First-principles data

trigonal GdIrIn (space group P31m), Pd_{Ir} center (next to 6 Gd and 3 In), 1 in 9
functional: r2SCAN
density of states within about 0.4 eV of the Fermi level: 0.626 states/eV per atom
spin polarisation near the Fermi level: 8.67 %
net spin moment of the cell: 65.12 μB
largest spin moment on one atom: 7.135 μB

SrPdIn4 (space group P21/m), Ag substituting for Pd, 1 in 4
functional: SOGGA
density of states within about 0.4 eV of the Fermi level: 0.384 states/eV per atom

orthorhombic Cu4ZnCoPb2Se8 (space group Amm2)
functional: r2SCAN
density of states within about 0.4 eV of the Fermi level: 0.390 states/eV per atom
spin polarisation near the Fermi level: 13.67 %
largest spin moment on one atom: 1.959 μB

trigonal Pd2SnSe3 (space group P-3), He_{i}^× center, 36-atom cell
functional: r2SCAN+D3(BJ)-ATM
density of states within about 0.4 eV of the Fermi level: 0.472 states/eV per atom

monoclinic Hf6C5O (space group C2/m)
functional: HSE06
remark: doubtful
density of states within about 0.4 eV of the Fermi level: 0.173 states/eV per atom

tetragonal Ti9FeAu17 (space group I4mm)
functional: r2SCAN
density of states within about 0.4 eV of the Fermi level: 0.513 states/eV per atom

cubic TiV4W (space group F-43m)
functional: HSE06
density of states within about 0.4 eV of the Fermi level: 1.151 states/eV per atom

rhombohedral Nb3MoS7Se (space group R3m), Se_{i}^× center, 36-atom cell
functional: GFN1-xTB (tight binding)
density of states within about 0.4 eV of the Fermi level: 0.782 states/eV per atom